Calculated properties

When a Co-for-Mo substitution in 2H-molybdenum ditelluride [P6₃/mmc, hexagonal] is calculated with HSE06 (remark: this charge state isn't settled), the shortest Co–Te bond length, q = -3 is 2.57 Å and the displacement of Co from the lattice site in charge state -3 is 0.13 Å.